First-principles data

1. beta-gallium sesquioxide, Ga-site Tc, charge +1, spin 3/2, on the Ga site with 6 O at a mean 2.00 Å, about Cs symmetry, nucleus: Tc with 6 O at 1.97 to 2.05 Å, part of the defect and with the most spin: PBEsol on HSE06 geometries (remark: transition-metal guests' couplings missed their lab check; the orbital term is left out, and may be large) ⁹⁹Tc Fermi contact coupling -224 MHz, ⁹⁹Tc dipolar hyperfine constant b (A∥ = a + 2b) 5.12 MHz
2. rutile (TiO2), Tc atom occupying a Ti lattice site (Tc_{Ti}), charge +1, spin 1, about C2 symmetry, nucleus: Tc with 6 O at 1.85 to 2.04 Å, part of the defect and with the most spin: r²SCAN on HSE06 geometries (remark: transition-metal guests' couplings missed their lab check; the orbital term is left out, and may be large) ⁹⁹Tc Fermi contact coupling -318 MHz, ⁹⁹Tc dipolar hyperfine constant b (A∥ = a + 2b) 57.9 MHz
3. gallium nitride, Tc atom occupying a Ga lattice site, charge +1, spin 1/2, about Cs symmetry, nucleus: Tc with 4 N at 1.92 to 2.01 Å, part of the defect and with the most spin: HSE06 (remark: transition-metal guests' couplings missed their lab check; the orbital term is left out, and may be large) ⁹⁹Tc Fermi contact coupling -266 MHz, ⁹⁹Tc dipolar hyperfine constant b (A∥ = a + 2b) 123 MHz
4. rutile GeO2 (space group P42/mnm), Tc on Ge's site, charge +2, spin 1/2, about D2h symmetry, nucleus: Tc with 6 O at 1.88 Å, part of the defect and with the most spin: DD-PBE0 on HSE06 geometries (remark: transition-metal guests' couplings missed their lab check; the orbital term is left out, and may be large) ⁹⁹Tc Fermi contact coupling -269 MHz, ⁹⁹Tc dipolar hyperfine constant b (A∥ = a + 2b) -136 MHz